First-principles data

formula & space group & system & functional & density of states within about 0.4 eV of the Fermi level [states/eV per atom] \\
\hline
TaSnS2Se2 & P-3m1 & Br_S, sublattice concentration 1/8 & r2SCAN+D3(BJ) & 0.404 \\